DFT results

Compound; Space group; System; Functional; Remark; Result
4H-SiC; -; hydrogen-vacancy pair (H_i–v_C), 4H polytype, charge 0, spin 1/2, on the quasi-cubic site of C, about Cs symmetry, nucleus: Si with 1 H at 1.75 Å and 3 C at 1.87 to 1.90 Å, with the most spin; PBEsol on HSE06 geometries; -; atomic spin population (Voronoi partitioning) 0.237 electrons
AuCu3-type YSn3; Pm-3m; r2SCAN structure; r2SCAN+SOC + Boltzmann transport with a constant mean free path; not checked against measurements; "orbital magnetoresistance with the field perpendicular to the current (three-axis average, field × mean free path = 100 T nm) 2.1 %; orbital magnetoresistance with the field perpendicular to the current (three-axis average, field × mean free path = 1000 T nm) 49 %; orbital Δρ/ρ (B ∥ I, three-axis average, Bℓ = 100 T nm) 1.5 %; orbital Δρ/ρ (B ∥ I, three-axis average, Bℓ = 1000 T nm) 25 %"
sapphire (Al2O3); -; hydrogen-zinc pair (H_i–Zn_Al), charge 0, C1 symmetry, local vibrational mode: the 3rd highest of 3, a bend or wag of H across its bond to O; RPBE at r2SCAN's lattice; -; harmonic vibrational wavenumber 1003 1/cm
the Σ77 (645)[11-2] symmetric tilt grain boundary in bcc W; -; -; PBEsol + Landauer transport; the same calculation in r2SCAN missed its lab check; "specific resistance 1.23 fΩ m²; mean probability of electron backscattering at the interface 53.2 %; Landauer conductance per unit cross-sectional area 0.4332 ×10¹⁵ S/m²"
zinc blende Si0.5Ge0.5; -; silicon vacancy defect (v_Si), an ordered alloy, charge +1, spin 1/2, about C3v symmetry, nucleus: Ge with 3 Si at 2.41 Å, with the most spin; HSE06; "sensitive to the k-mesh; rough, as it's sensitive to the k-mesh; the isotropic part lacks core polarization"; "⁷³Ge hyperfine principal value A1 (ordered by increasing magnitude) -162 MHz; intermediate-magnitude principal value of the ⁷³Ge hyperfine tensor -162 MHz; ⁷³Ge A-tensor eigenvalue of largest magnitude -222 MHz"
gas-phase dissociative attachment (e + SiH2(NiPr2) → NiPr2 + SiH2⁻); -; -; PBE0-D3(BJ)//ωB97X-D3(BJ); not checked against measurements; thermochemical reaction threshold ΔE(0 K) 1.77 eV
non-crystalline In2O3; -; "O atom (bonded to 4 In; 2.73 Å from the defect) at interstitial H (charge +1; as a hydroxyl; nearest metals In at 2.5 Å, In at 2.5 Å, In at 2.7 Å, In at 2.8 Å and In at 2.9 Å)"; HSE06 on r2SCAN geometries; "such values missed their lab check; a learned potential made the glass"; oxygen-17 quadrupolar coupling C_Q -3.07 MHz
B-Ta2O5; C2/c; sodium replacing tantalum (Na_Ta); G₀W₀@r2SCAN + r2SCAN relaxation energies; "the host's gap is unsure; the carriers probably lie mostly on the host's atoms; a doubtful quasiparticle; not converged with the cell's size; not checked against measurements"; transition level ε(0/-1) measured from the VBM 2.02 eV
amorphous phase of In-Ga-Zn-O with 1:4:1 cation stoichiometry; -; "O atom (bonded to 2 In and 2 Zn; to 2 In and 1 Zn without the defect; 2.79 Å from the defect) at interstitial H (charge -1; as H on metal; nearest metals Ga at 1.6 Å, Zn at 2.5 Å, Ga at 2.7 Å, In at 2.9 Å and In at 3.3 Å)"; LAK on r2SCAN geometries; "such values missed their lab check; a learned potential made the glass; usually not the lowest form at this charge; the sign means little, as η is near 1"; oxygen-17 quadrupolar coupling C_Q -3.52 MHz
polar orthorhombic (Pca21) ZrO2 with Mg on 9.38% of the cation sites and compensating vacancies on 4.69% of the O sites; -; stress-free, one quasi-random Zr29Mg3O61 cell, single domain, axis 1 the long one and 3 along the polarization as counted from fluorite; r2SCAN+rVV10; "a more distorted form of the stress-free polar phase is lower; functionals disagree widely"; "clamped-ion piezoelectric stress constant e33 0.50 C/m²; relaxed-ion minus clamped-ion piezoelectric constant e33 -0.93 C/m²"
D019 MoRh3; P63/mmc; r2SCAN structure; LAK + Boltzmann transport with a constant relaxation time; the same calculation in r2SCAN missed its lab check on Hall coefficients for a constant mean free path; "ordinary Hall coefficient R0 at 295 K in a weak field parallel to a (negative for electron-like carriers) 3.12 ×10⁻¹⁰ m³/C; low-field ordinary RH (295 K, H ∥ c) 6.68 ×10⁻¹⁰ m³/C; ordinary Hall coefficient R0 in the weak-field limit at 295 K, averaged over directions (negative for electron-like carriers) 4.31 ×10⁻¹⁰ m³/C"
pristine TiN(100); -; reaction GaMe3 → GaMe2* + Me* (GaMe3 = trimethylgallium), 1.16 nm² surface unit cell; r2SCAN+rVV10; not checked against measurements; ΔE, separated reactants → adsorbed products -0.92 eV
ZrBr; R-3m; r2SCAN structure; PBEsol + Boltzmann transport with a constant mean free path; "not checked against measurements; without dispersion, so weakly bound layers or chains may lie too far apart; its Fermi surface is small, so slight doping could change this greatly; it has a gap, or nearly one, in some functional, so may be no metal"; "orbital magnetoresistance with the field perpendicular to the current (three-axis average, field × mean free path = 100 T nm) 1.8 %; orbital magnetoresistance with the field perpendicular to the current (three-axis average, field × mean free path = 1000 T nm) 95 %; orbital Δρ/ρ (B ∥ I, three-axis average, Bℓ = 100 T nm) 0.76 %; orbital Δρ/ρ (B ∥ I, three-axis average, Bℓ = 1000 T nm) 8.1 %"
pristine (0001) facet of Ru; -; ordered monolayer of the thiol C2H6S (R-SH → RS* + ½ H2, R = ethyl); BEEF-vdW on rev-vdW-DF2 geometries; "not checked against measurements; a small difference, which magnifies errors"; "reaction energy per additional molecule as coverage goes from 3.97 to 4.54 nm⁻² (negative if favourable) -1.7 eV; reaction energy per additional molecule as coverage goes from 4.54 to 5.29 nm⁻² (negative if favourable) -1.8 eV"
an isolated pair of neutral Rb and Au atoms; -; lowest electronic state found, spin-unrestricted; scalar-relativistic Hartree-Fock; unlike r2SCAN's; number of excess majority-spin electrons at a distance of 0.45 Å 2
reaction Al(N(CH3)2)Cl* → Al(N(CH3)2)* + Cl* on IrAl(110); -; -; non-spin-polarized r2SCAN+rVV10//rev-vdW-DF2; "the same calculation in rev-vdW-DF2 missed its lab check; these minima needn't be the lowest"; "forward Eb with the local minimum just ahead of the TS on the path as initial state 0.220 eV; barrier of the reverse reaction from the nearest minimum on the product side of the transition state 0.177 eV"